Calculated properties

Formula  Case  Method  Remark  Result
Si2N2O (amorphous)  reaction Si-N + CH3OH → Si-OCH3 + H-N of one molecule with one Si-N bond, one representative bond, length 1.69 Å, reacting Si center with 1 O and 3 N neighbors, departing N with 3 Si at 90° and 156° relative to the bond  PBE0-D3(BJ) on r²SCAN+rVV10 geometries  a learned potential made the glass; the attacked bond doesn't fully break  computed electronic gap of the cell at k = 0 in the transition state (TS) 5.05 eV; computed zone-centre energy gap of the cell at the product geometry 5.02 eV
GeS2 (amorphous)  reaction Ge-S + HBr → Ge-Br + H-S of one molecule with one Ge-S bond, for one representative 2.22 Å Ge–S bond, attacked Ge coordinated by 4 S, leaving S by 2 Ge, Ge–S–Ge angle 106°  PBE0-D3(BJ) on r²SCAN+rVV10 geometries  a learned potential made the glass  computed Eg (Γ point, unreacted cell without the molecule) 3.00 eV; computed Γ-point electronic gap of the cell in the initial state (molecule in place, not yet reacted) 3.04 eV; computed zone-centre energy gap of the cell at the product geometry 3.06 eV
GeSe (amorphous)  reaction Ge-Ge + H2O → Ge-OH + H-Ge of one molecule with one Ge-Ge bond, one typical bond, r = 2.56 Å, attacked Ge with CN_Se = 1 and CN_Ge = 2, leaving Ge with CN_Se = 1 and CN_Ge = 3, leaving-atom angles to the bond 98°/128°/132°  r²SCAN+rVV10  a learned potential made the glass; the attacked bond doesn't fully break  computed electronic gap of the cell at k = 0 in the transition state (TS) 0.76 eV; computed zone-centre energy gap of the cell at the product geometry 0.78 eV
organosilicate glass (SiCOH) with 25% of its bridges as Si-CH2-Si (Si32C16O48H32 model)  reaction Si-C + H2S → Si-SH + H-C of one molecule with one Si-C bond, one typical bond, r = 1.85 Å, θ(Si–C–X) = 110°/110°/111°, nearest neighbors of attacked Si: 2 O and 2 C, of leaving C: 2 H and 2 Si  PBE0-D3(BJ) on r²SCAN+rVV10 geometries  the glass is a bond-switching model  computed Eg (Γ point, unreacted cell without the molecule) 7.17 eV; computed Γ-point electronic gap of the cell in the initial state (molecule in place, not yet reacted) 7.12 eV; computed electronic gap of the cell at k = 0 in the transition state (TS) 5.63 eV; computed zone-centre energy gap of the cell at the product geometry 6.61 eV
amorphous ZnSnO3  reaction Sn-O + H2 → Sn-H + H-O of one molecule with one Sn-O bond, at one 1.96 Å bond picked for a low product, with the attacked Sn bonded to 5 O, and the leaving O to 1 Sn and 2 Zn at angles of 110° and 112° to the bond  PBE0-D3(BJ) on r²SCAN+rVV10 geometries  a learned potential made the glass  computed Eg (Γ point, unreacted cell without the molecule) 3.13 eV; computed Γ-point electronic gap of the cell in the initial state (molecule in place, not yet reacted) 3.19 eV
amorphous Si4O5N2  reaction Si-O + HCl → Si-Cl + H-O of one molecule with one Si-O bond, at one 1.62 Å bond picked as typical, with the attacked Si bonded to 3 O and 1 N, and the leaving O to 2 Si at an angle of 124° to the bond  PBE0-D3(BJ) on r²SCAN+rVV10 geometries  a learned potential made the glass  computed Eg (Γ point, unreacted cell without the molecule) 6.73 eV; computed Γ-point electronic gap of the cell in the initial state (molecule in place, not yet reacted) 6.34 eV
SrTiO3 (amorphous)  reaction Sr-O + H2 → Sr-H + H-O of one molecule with one Sr-O bond, one Sr–O bond (2.54 Å, chosen for a low saddle-point energy), Sr under attack 7-fold coordinated by O, leaving O shared by 1 Ti and 3 Sr at 100°, 104° and 146° to the bond  PBE0-D3(BJ) on r²SCAN+rVV10 geometries  a learned potential made the glass; reducing the cations instead may be far more favourable; the attacked bond doesn't fully break  computed electronic gap of the cell at k = 0 in the transition state (TS) 5.63 eV; computed zone-centre energy gap of the cell at the product geometry 5.32 eV
MgSiO3 (amorphous)  reaction Mg-O + HCl → Mg-Cl + H-O of one molecule with one Mg-O bond, at a representative 2.35 Å Mg–O bond, with the attacked Mg coordinated by 6 O, and the leaving O by 1 Si and 3 Mg at 79°, 113° and 126° to that bond  PBE0-D3(BJ) on r²SCAN+rVV10 geometries  a learned potential made the glass; the molecule splits at another bond first  computed zone-centre energy gap of the cell at the product geometry 6.03 eV
Nb2O5 (amorphous)  reaction Nb-O + H2S → Nb-SH + H-O of one molecule with one Nb-O bond, for one representative 2.01 Å Nb–O bond, attacked Nb coordinated by 5 O, leaving O by 2 Nb, Nb–O–Nb angle 141°  PBE0-D3(BJ) on r²SCAN+rVV10 geometries  a learned potential made the glass; the attacked bond doesn't fully break  computed electronic gap of the cell at k = 0 in the transition state (TS) 4.19 eV; computed zone-centre energy gap of the cell at the product geometry 3.51 eV
hydrogenated amorphous silicon-carbon alloy (a-SiC:H) with 42 at.% H (model composition Si40C44H60)  reaction Si-C + HBr → Si-Br + H-C of one molecule with one Si-C bond, at a representative 1.88 Å Si–C bond, with the attacked Si coordinated by 4 C, and the leaving C by 2 H and 2 Si at 107°, 108° and 111° to that bond  PBE0-D3(BJ) on r²SCAN+rVV10 geometries  the glass is a bond-switching model; a higher saddle may lie on the way  computed electronic gap of the cell at k = 0 in the transition state (TS) 3.81 eV
borosilicate glass (Si30B8O72 model, Si:B = 15:4)  reaction B-O + H2 → B-H + H-O of one molecule with one B-O bond, at a representative 1.36 Å B–O bond, attacked B coordinated by 3 O, leaving O by 1 B and 1 Si, B–O–Si angle 125°  PBE0-D3(BJ) on r²SCAN+rVV10 geometries  the glass is a bond-switching model; the attacked bond doesn't fully break  computed electronic gap of the cell at k = 0 in the transition state (TS) 7.85 eV; computed zone-centre energy gap of the cell at the product geometry 7.35 eV
Zn2SiO4 (amorphous)  reaction Si-O + H2 → Si-H + H-O of one molecule with one Si-O bond, at one 1.6 Å bond of the attacked SiO4 unit, selected for low transition-state energy, the leaving O bridging 1 Si and 1 Zn at an angle of 109°  PBE0-D3(BJ) on r²SCAN+rVV10 geometries  a learned potential made the glass; reducing the cations instead may be far more favourable  computed zone-centre energy gap of the cell at the product geometry 5.00 eV
densified amorphous SiO2  reaction Si-O + H2 → Si-H + H-O of one molecule with one Si-O bond, at one 1.65 Å bond picked for a low transition state, with the attacked Si bonded to 4 O, and the leaving O to 2 Si at an angle of 123° to the bond  r²SCAN+rVV10  the glass is a bond-switching model  computed Eg (Γ point, unreacted cell without the molecule) 6.28 eV; computed Γ-point electronic gap of the cell in the initial state (molecule in place, not yet reacted) 6.33 eV; computed electronic gap of the cell at k = 0 in the transition state (TS) 6.13 eV; computed zone-centre energy gap of the cell at the product geometry 6.17 eV
Y2O3 (amorphous)  reaction Y-O + HCl → Y-Cl + H-O of one molecule with one Y-O bond, for one 2.16 Å Y–O linkage taken as typical, its attacked Y having 5 bonds to O and its outgoing O bridging 4 Y at 103°, 116° and 137° to the linkage  r²SCAN+rVV10  a learned potential made the glass  computed Eg (Γ point, unreacted cell without the molecule) 4.28 eV
La2Hf2O7 (amorphous)  reaction La-O + HF → La-F + H-O of one molecule with one La-O bond, at a representative 2.55 Å La–O bond, with the attacked La coordinated by 8 O, and the leaving O by 1 Hf and 3 La at 90°, 102° and 103° to that bond  PBE0-D3(BJ) on r²SCAN+rVV10 geometries  a learned potential made the glass  computed Eg (Γ point, unreacted cell without the molecule) 6.05 eV
borophosphosilicate glass with three B and two P to 14 Si (modelled as Si28B6P4O75)  reaction P-O + HCl → P-Cl + H-O of one molecule with one P-O bond, at one 1.57 Å bond picked for a low transition state, with the attacked P bonded to 4 O, and the leaving O to 1 P and 1 Si at an angle of 151° to the bond  PBE0-D3(BJ) on r²SCAN+rVV10 geometries  the glass is a bond-switching model; the highest of 3 saddles  computed electronic gap of the cell at k = 0 in the transition state (TS) 7.50 eV
WO3 (amorphous)  reaction W-O + HF → W-F + H-O of one molecule with one W-O bond, at one typical W–O bond of length 1.69 Å, with 6 O on the attacked W and 1 W on the leaving O  PBE0-D3(BJ) on r²SCAN+rVV10 geometries  a learned potential made the glass; its cells are open ones, with large voids  computed Eg (Γ point, unreacted cell without the molecule) 4.34 eV; computed Γ-point electronic gap of the cell in the initial state (molecule in place, not yet reacted) 4.34 eV
As2Se3 (amorphous)  reaction As-Se + H2 → As-H + H-Se of one molecule with one As-Se bond, for cleavage of one 2.67 Å bond selected for a low transition-state energy, where the attacked As has 3 Se neighbors and the departing Se has 2 As neighbors, with an As–Se–As angle of 108°  PBE0-D3(BJ) on r²SCAN+rVV10 geometries  a learned potential made the glass  computed Eg (Γ point, unreacted cell without the molecule) 2.72 eV; computed Γ-point electronic gap of the cell in the initial state (molecule in place, not yet reacted) 2.71 eV; computed electronic gap of the cell at k = 0 in the transition state (TS) 2.61 eV; computed zone-centre energy gap of the cell at the product geometry 2.72 eV
GeSe2 (amorphous)  reaction Ge-Se + H2O → Ge-OH + H-Se of one molecule with one Ge-Se bond, for cleavage of one 2.34 Å bond selected for a low transition-state energy, where the attacked Ge has 4 Se neighbors and the departing Se has 2 Ge neighbors, with an Ge–Se–Ge angle of 103°  PBE0-D3(BJ) on r²SCAN+rVV10 geometries  a learned potential made the glass; the highest of 2 saddles  computed electronic gap of the cell at k = 0 in the transition state (TS) 2.31 eV
InGaZnO4 (amorphous)  reaction Zn-O + H2S → Zn-SH + H-O of one molecule with one Zn-O bond, at one 1.97 Å bond picked for a low transition state and for a low product, with the attacked Zn bonded to 4 O, and the leaving O to 2 Zn and 2 In at angles of 84°, 113° and 166° to the bond  PBE0-D3(BJ) on r²SCAN+rVV10 geometries  a learned potential made the glass  computed Eg (Γ point, unreacted cell without the molecule) 3.34 eV; computed Γ-point electronic gap of the cell in the initial state (molecule in place, not yet reacted) 3.15 eV
a-Si:H with 10 at.% H (H12Si108 model)  reaction Si-H + CH3OH → Si-OCH3 + H2 of one molecule with one Si-H bond, one typical site, bond length 1.5 Å, first shell of attacked Si: H 1.50 Å, Si 2.38 Å, Si 2.39 Å, Si 2.41 Å, first shell of leaving H: 1 Si  PBE0-D3(BJ) on r²SCAN+rVV10 geometries  a learned potential made the glass  computed Eg (Γ point, unreacted cell without the molecule) 2.23 eV; computed Γ-point electronic gap of the cell in the initial state (molecule in place, not yet reacted) 2.23 eV; computed electronic gap of the cell at k = 0 in the transition state (TS) 2.29 eV; computed zone-centre energy gap of the cell at the product geometry 2.25 eV
Hf2Si2O5N2 (amorphous)  reaction Si-O + H2 → Si-H + H-O of one molecule with one Si-O bond, at one 1.59 Å bond picked as typical, with the attacked Si bonded to 2 O and 2 N, and the leaving O to 1 Si and 1 Hf at an angle of 171° to the bond  PBE0-D3(BJ) on r²SCAN+rVV10 geometries  a learned potential made the glass; the attacked bond doesn't fully break  computed electronic gap of the cell at k = 0 in the transition state (TS) 4.46 eV; computed zone-centre energy gap of the cell at the product geometry 4.78 eV